First-principles data

Q: What does harmonic transition-state theory on optB88-vdW//rev-vdW-DF2 give for the reaction Ru(C2H5)Cp(CO)2* → Ru(C2H4)Cp(CO)2* + H* on Ru(0001) precovered with 3.1 C2H5 per nm² (1.59 nm² cell) (remark: the same calculation in rev-vdW-DF2 missed its lab check on clean surfaces' barriers; the barrier may be too high, as the path starts above the reactants' lowest state; may be too fast, as any rise to the separated fragments isn't counted)?
A: The base-10 logarithm of the forward reaction rate constant in s⁻¹ at 200 °C is 3.4, the base-10 logarithm of the forward reaction rate constant in s⁻¹ at 300 °C is 5.1, the base-10 logarithm of the forward reaction rate constant in s⁻¹ at 400 °C is 6.3 and the log10(s_r) at 300 °C, with s_r the reactive sticking coefficient without blocking by the layer is 0.0.

Q: What does rev-vdW-DF2 give for substitutional F on one Si site 1.9 Å below the Si-terminated TaSi₂(101̄2) surface (optimized geometry has F off its nominal site)?
A: The signed vertical distance of F above the clean slab's top atoms is 0.20 Å, the off-site displacement of F is 2.38 Å, the nearest F–Ta separation is 2.05 Å, the Bader charge of the fluorine atom is -0.75 e and the largest host-lattice atomic displacement u_max is 0.72 Å.

Task: estimate the DFT (r2SCAN) result for a S atom occupying an O lattice site adjacent to an In atom occupying a Hf lattice site in m-HfO₂ (charge +3, at a 4-fold site of O, C1 symmetry, local vibrational mode: the 2nd highest of 2, mainly a stretch of O-S) (remark: may lie within the host's longitudinal optical band).
Answer: modal KE fraction (O neighbour, 1.62 Å from defect S) 0.44, proportion of the vibrational mode's kinetic energy localised on the sulfur of the defect 0.20, kinetic energy distribution (KED) fraction for one oxygen atom in the vicinity of the defect 0.08 and modal KE fraction (O neighbour, 1.59 Å from defect S) 0.03

Task: estimate the HSE06//r2SCAN+rVV10 result for the reaction N(surface) + 3/2 Cl2(g) → 3 Cl(surface) + 1/2 N2(g) on AlN(101̄0), bare before modification, with each of 1.1 N per nm² replaced by 3 Cl (lateral cell area of 0.93 nm²) (remark: not checked against measurements).
Answer: mean energy change of the reaction on going from zero to this coverage -6.84 eV

Task: estimate the r2SCAN+rVV10//rev-vdW-DF2 result for the reaction CH₃CCHC(CH₂)O* + O* → CH₂CCHC(CH₂)O* + OH* on the Mo(110) surface (remark: not checked against measurements).
Answer: reaction energy with each species adsorbed separately 0.96 eV

Task: estimate the r2SCAN+rVV10 result for a C atom (in CH3; bonded to 3 H, and to Al and 2 Ru of the surface) of reacted Pt(MeCp)Me3 (split into C8H12Pt (on Al and Ru), CH3 (on Al and Ru) and H (on Ru)) on clean (110)-oriented RuAl surface (adsorption density 1.00 nm⁻²) (remark: other products may be lower).
Answer: min. C-H bond distance 1.10 Å, longest C–H bond 1.14 Å, C–Al bond length to the surface 2.24 Å, shortest C(adsorbate)–Ru(surface) bond length 2.26 Å, longest C–Ru bond length to the surface 2.29 Å and height relative to the topmost heavy atom of the surface before adsorption 1.7 Å

Task: estimate the ωB97M-V//ωB97X-D3(BJ) result for the bimolecular gas-phase exchange RhF₆ + BH₃ → RhHF₅ + BH₂F (remark: not checked against measurements; a species has a lower, rearranged form).
Answer: ΔH_rxn at 298 K -222.8 kJ/mol, Δ_rG(100 °C, 1 bar) -243.3 kJ/mol, Δ_rG(200 °C, 1 bar) -248.3 kJ/mol, Δ_rG(300 °C, 1 bar) -253.2 kJ/mol and Δ_rG(400 °C, 1 bar) -258.0 kJ/mol

Q: What does HSE06 on r2SCAN geometries give for an O atom (bonded to 2 In and 2 Ga at 1.86 to 2.34 Å) in amorphous In-Ga-Zn oxide (In:Ga:Zn = 3:1:2) (defect-free, quenched sample 5) (remark: such values missed their lab check; a learned potential made the glass)?
A: The oxygen-17 quadrupolar coupling C_Q is 3.48 MHz.

Task: estimate the ωB97M-V/SMD//B3LYP-D4 result for the aqueous oxidation of the Si-Si bond of SiH2(SiH3)-SiH3 (a cluster model of silicon) by H2O2 with H3O⁺ (+3 explicit H2O, [preassociated etchant] = 1 M, one-step oxidation) (remark: this method missed its lab check; probably too high, as this functional overestimates saddles with a long O-O bond).
Answer: Gibbs free energy barrier at 25 °C (largest rise from the reactants or any preceding minimum) 140.3 kJ/mol and log10 of the reaction rate per bond in 1/s from the Eyring equation at 25 °C with the preassociated etchant complex at 1 M -11.8

Task: estimate the PBEsol on rescaled r2SCAN geometries (VASP) result for nitrogen on an arsenic site at an antiphase domain boundary lying on (110) in GaAs (F4̄3m, #216) (after in-plane rigid-body translation from the ideal configuration, in the 0 charge state) (remark: not checked against measurements; the reference site may not be converged).
Answer: segregation energy at the site closest to the fault plane (negative = bound) 0.330 eV and E_seg at the most stable site near the fault, negative for binding -0.182 eV

Task: estimate the ωB97M-V//ωB97X-D3(BJ) result for gaseous CrO2Cl2 (name: dichlorodioxochromium) (remark: not checked against measurements; unsure, as CCSD(T) disagrees; the double hybrid and the other functionals disagree).
Answer: adiabatic ionization potential with rearrangement of the cation 11.20 eV, vertical EA 3.69 eV, AEA 4.21 eV and vertical electron detachment energy of the anion 4.65 eV

Q: What does DFT (r2SCAN) give for polar orthorhombic (Pca2_1) HfO₂, Si on 6.25% of cation sites, uncompensated O vacancies on 1.56% of O sites (mechanically free, single Hf₃₀Si₂O₆₃ SQS, monodomain, long axis as 1, polarization as 3, sign of P taken from the fluorite reference) (remark: not checked against measurements)?
A: The piezoelectric modulus d33 is -3.2 pm/V, the piezoelectric modulus d31 is -6.5 pm/V, the piezoelectric modulus d32 is -0.1 pm/V, the piezoelectric modulus d15 is -10.0 pm/V, the piezoelectric modulus d24 is 8.4 pm/V and the d33,f (clamped film, along c) is -4.63 pm/V.